Computed values

compound, symmetry, case, functional, remark, result
O-deficient orthorhombic Pca2_1 Hf0.5Zr0.5O2 with uncompensated vacancies on 1.56% of the O sites, -, "one Hf16Zr16O63 quasi-random supercell as a single-domain (111) film, equibiaxial strain of 0%, Voigt axes set with 1 on the long axis and 3 on the polarization vector counted from the fluorite structure", r2SCAN+rVV10, -, "frozen-ion piezoelectric constant e33 0.65 C m⁻²; e33, ionic part -2.32 C m⁻²; unrelaxed-ion elastic constant C33 429 GPa"
wurtzite aluminum nitride, P63mc, "point defect Mn_Al, ground-state configuration in each charge state", DFT-r2SCAN, not checked against measurements, "minimum eigenvalue of the elastic dipole tensor P(q = +1), electron chemical potential at the VBM (positive for a defect that expands the host) -3.6 eV; second-largest principal value of the elastic dipole tensor Pij at q = +1 with the Fermi level at the valence band edge (positive sign for expansion) 2.3 eV; elastic dipole tensor, max. principal value (q = +1, EF at VBM, > 0 for expansion) 4.1 eV"
theta-aluminium oxide, -, "(Vac_Al + N_O) complex, ground-state configuration in each charge state", DFT-HSE06, the supercell may bias an open shell's anisotropy; not checked against measurements, "Fermi level above EV at which the stable charge state changes between 0 and -2, for a hydrostatic volume change of -1.5% 2.604 eV; Fermi level above EV at which the stable charge state changes between 0 and -2, for a hydrostatic volume change of +1.5% 2.653 eV; (0/-2) charge transition level above the VBM at -2% biaxial strain in the (001) plane 2.573 eV; (0/-2) charge transition level above the VBM at +2% biaxial strain in the (001) plane 2.662 eV; (0/-2) charge transition level above the VBM at -1% strain under uniaxial stress along [100] 2.674 eV; (0/-2) charge transition level above the VBM at +1% strain under uniaxial stress along [100] 2.584 eV"
"GaN(0001), with OH on three in four of the top Ga atoms and H2O on the rest", -, -, r2SCAN on r2SCAN+rVV10 geometries, "the slab has an unscreened polarization field; the surface is metastable, as it has a lower form", electronic contribution to the out-of-plane dielectric constant at a thin slab's midplane 5.4
gas-phase dissociative ionization e⁻ + ZnMe(vinyl) → ZnMe⁺ + C2H3 + 2 e⁻, -, -, CCSD(T)//ωB97X-D3(BJ), not checked against measurements, reaction threshold energy from thermochemistry at 0 K 10.84 eV
a-InGaZnO (In:Ga:Zn = 2:1:1), -, "O atom (bonded to 2 In, 1 Ga and 1 Zn; 3.83 Å from the defect) at interstitial H (charge -1; as a hydroxyl; nearest metals In at 2.6 Å, In at 2.6 Å, Ga at 2.6 Å, In at 3.0 Å and In at 3.1 Å)", LAK on r2SCAN geometries, "such values missed their lab check; a learned potential made the glass; it may ionize in a larger cell; metals trap two of the electrons, and in HSE06 such forms are almost never as stable as charge +1; includes a lasting rearrangement of the glass; the sign means little, as η is near 1", oxygen-17 quadrupolar coupling C_Q 4.12 MHz
gaseous BiO, -, name: bismuth monoxide, ωB97X-D3(BJ), -, zero-point energy EZP 0.052 eV; harmonic vibrational frequency 832 cm-1
gas-phase reaction InCl3 + H2S → InCl2(SH) + HCl, -, -, transition-state theory on ωB97M(2)//PBE0-D3(BJ), not checked against measurements; the saddle lies below the separated products; the barrier from the reactants' complex may be much higher, "lg(k′/s⁻¹) at 200 °C and 100 Pa coreactant partial pressure, pseudo-first-order 2.1; lg(k′/s⁻¹) at 300 °C and 100 Pa coreactant partial pressure, pseudo-first-order 2.2; lg(k′/s⁻¹) at 400 °C and 100 Pa coreactant partial pressure, pseudo-first-order 2.3"
gas-phase dissociative ionization e⁻ + AlBr3(SMe2) → AlBr2(SMe2) + Br⁺ + 2 e⁻, -, -, CCSD(T)//ωB97X-D3(BJ), not checked against measurements, reaction threshold energy from thermochemistry at 0 K 16.16 eV
Ru, P63/mmc, "randomly placed Si atoms on Ru sites, 3.1 per 100 lattice sites", r2SCAN on PBEsol geometries, -, N(EF) 0.76 states/(eV atom)
a-InGaZnO (In:Ga:Zn = 2:3:1), -, "In atom (bonded to 6 O; 3.58 Å from the defect) at interstitial H (charge +1; as a hydroxyl; nearest metals Ga at 2.6 Å, In at 2.6 Å, Ga at 2.7 Å, In at 2.8 Å and In at 3.0 Å)", DFT-r2SCAN, "not checked against measurements; a learned potential made the glass; without the cell's charged background, about 0.2 eV higher per unit of positive charge; with the core hole its sign may differ", initial-state In 1s binding energy relative to the average for indium in the defect-free film 0.20 eV; change in the atom's initial-state In 1s binding energy on introducing the defect -0.07 eV
gas-phase reaction RhHI2 → RhI + HI, -, -, transition-state theory on CCSD(T)//PBE0-D3(BJ), not checked against measurements; the saddle lies below the separated products; a ground state's spin is unsure; spin-orbit coupling is treated only roughly; the products need a change of spin, "log10 of the first-order rate coefficient at the high-pressure limit, in s⁻¹, at 200 °C -3.0; log10 of the first-order rate coefficient at the high-pressure limit, in s⁻¹, at 300 °C 0.2; log10 of the first-order rate coefficient at the high-pressure limit, in s⁻¹, at 400 °C 2.3"
interstitial hydrogen in amorphous indium zinc oxide (In:Zn = 1:2), -, "mean over 6 sites with 2 Zn around the site, Fermi level at the conduction band minimum, against ½H2", DFT-HSE06, "a learned potential made the glass; not checked against measurements; some of its traps are shallow in r2SCAN, and may ionise in a larger cell", formation energy in charge state -1 (hydride configurations only for charge -1) 0.96 eV
intermediate in the aqueous cleavage of the Ge-Ge bond of Ge(GeH3)2(OH)-GeH3 (a cluster model of germanium) by HF, -, "3 further explicit waters, etchant at 1 mol/L, direct path with no adduct; at this point: with the bond broken and a new group on the center", B3LYP-D4/C-PCM, -, distance between the central Ge and the leaving Ge 4.305 angstrom; length of the new Ge-F bond 1.843 angstrom; angle between the newly formed bond and the leaving-group bond 84 deg
C (carbon), Fd-3m, fully relaxed (111)[-1-12] shear deformation, DFT-r2SCAN, -, interatomic distance of the C-C neighbours stretched most by the load at 0% strain in shear 1.541 angstrom; interatomic distance of the C-C neighbours stretched most by the load at 1.4% strain in shear 1.541 angstrom; interatomic distance of the C-C neighbours stretched most by the load at 3.5% strain in shear 1.542 angstrom; interatomic distance of the C-C neighbours stretched most by the load at 7% strain in shear 1.547 angstrom; interatomic distance of the C-C neighbours stretched most by the load at 10.5% strain in shear 1.556 angstrom; interatomic distance of the C-C neighbours stretched most by the load at 14% strain in shear 1.568 angstrom
amorphous SiO2 with a surface OH density of 4.1 nm⁻², -, "band of the bend of OH bonded to Si (mixed with the Si-O stretch of OH bonded to Si; motion of the slab's own bonds; the lower in wavenumber of 2 such; one mode per cell) at the reacting site before the step O-H* + Si(nPr)Cl3 → O-Si(nPr)Cl2* + HCl, cell area 1.5 nm²", r2SCAN+rVV10, "one small patch, and a learned potential made the glass; less sure, as it couples to atoms that were held", portion of the band attributable to the stated motion 62 %
HfSiO4, I41/amd, "P on Si's site next to interstitial H, in its lowest form at each charge", DFT-HSE06, not checked against measurements, "Fermi level above EV at which the stable charge state changes between 0 and -2, for a hydrostatic volume change of -1.5% 6.093 eV; Fermi level above EV at which the stable charge state changes between 0 and -2, for a hydrostatic volume change of +1.5% 5.936 eV; (0/-2) charge transition level above the VBM at -2% biaxial strain in the (001) plane 6.029 eV; (0/-2) charge transition level above the VBM at +2% biaxial strain in the (001) plane 5.984 eV; ε(0/-2) − E_VBM for the lowest-energy orientation under [100] uniaxial stress at -1% strain 6.021 eV; ε(0/-2) − E_VBM for the lowest-energy orientation under [100] uniaxial stress at +1% strain 6.008 eV"
an SnS-type monolayer of SnS, -, uniform polarization reversal at fixed lattice, PBEsol in Quantum ESPRESSO on VASP's geometries, not checked against measurements, polarization switching barrier 1.08 meV per 4-atom cell
the gas-phase dissociative ionization e⁻ + CHF2CF2CH2F → CHF2CFCH2F⁺ + F + 2 e⁻, -, "parent molecule: 1,1,2,2,3-pentafluoropropane", ωB97M-V//ωB97X-D3(BJ), -, reaction threshold energy from thermochemistry at 0 K 13.66 eV
"model native oxide of Mo: a-MoO3, 4.1 OH nm⁻²", -, "reaction O-H* + HfCl4 → O-HfCl3* + HCl at a full inhibitor layer of aniline (bound by aniline + OH* → C6H6N* + H2O; 2.7 per nm²), 1.46 nm² supercell", r2SCAN+rVV10, "not checked against measurements; from a constrained structure, not a true saddle; one patch of a glass that a learned potential made", "TS energy relative to separated reactants -0.75 eV; Ea from the adsorbed state 0.45 eV; change in transition-state energy on inhibition, inhibited minus uninhibited, most favourable site on each surface -0.07 eV"
oxygen vacancy (V_O) in amorphous indium gallium zinc oxide with In:Ga:Zn = 1:3:2, -, "168-atom supercell, sample 1", r2SCAN + transition-state theory, a learned potential made the glass; not checked against measurements; corrected for the glass's own relaxation, "lg(D / cm² s⁻¹) at 100 °C, Fermi level at EC, with trapping at charge 0 -21.2; lg(D / cm² s⁻¹) at 200 °C, Fermi level at EC, with trapping at charge 0 -17.0; lg(D / cm² s⁻¹) at 300 °C, Fermi level at EC, with trapping at charge 0 -14.3; lg(D / cm² s⁻¹) at 400 °C, Fermi level at EC, with trapping at charge 0 -12.5"
monoclinic zirconium oxide, -, "point defect Sr_Zr, defect charge of -2", DFT-r2SCAN, such values missed their lab check, "initial-state O 1s core-level shift (CLS, binding-energy scale) from the perfect lattice for one atom in the shell 2.3 Å from the defect center, ranked 3rd of the shell's 3 site classes by decreasing value -0.93 eV; oxygen 1s initial-state chemical shift in binding energy, referenced to the perfect lattice, for the atom with the 2nd highest value among 3 distinct kinds lying 2.3 Å from the centre of the defect -0.81 eV; O 1s binding energy shift from the defect-free crystal in the initial-state approximation, for one atom 2.3 Å from the defect centre (highest value of 3 site types at this distance) -0.69 eV; average initial-state O 1s core-level shift (CLS, binding-energy scale) from pristine bulk for 2 atoms in the shell 2.4 Å from the defect center, lower in value of the shell's 2 environments -0.76 eV; initial-state ΔEB(O 1s) w.r.t. perfect crystal (one atom at r = 2.4 Å from defect center, higher-valued of 2 site types at this r) -0.57 eV; initial-state chemical shift of the oxygen 1s binding energy for one atom 2.5 Å from the centre of the defect, referenced to the perfect lattice -0.74 eV"
amorphous Si3N4 with 4.3 NH2 and 4.3 NH per nm², -, "reaction N-H* + Hf(MeCp)2Me2 → N-Hf(MeCp)2Me* + CH4 (Hf(MeCp)2Me2 = dimethylbis(methylcyclopentadienyl)hafnium) at a full inhibitor layer of acetic acid (bound by AcOH + NH2* → C2H3O2* + NH3; 4.3 per nm²), less one molecule per cell,, 1.16 nm² cell, gas at 10 Pa", transition-state theory on r2SCAN+rVV10, not checked against measurements; crowded by its periodic images; its edge-sharing tetrahedra may be unusually reactive; one patch of a glass that a learned potential made; the slab has a lower form; with estimated vibrations, base-10 logarithm of the Arrhenius A factor for reaction from the adsorbed precursor state in s⁻¹ at 250 °C 12.0; log10 of the rate constant from the adsorbed state in s⁻¹ at 250 °C -5.9
gas-phase dissociative electron attachment e⁻ + NiCpH → NiCp + H⁻, -, -, ωB97M-V//ωB97X-D3(BJ), not checked against measurements, reaction threshold energy from thermochemistry at 0 K 1.98 eV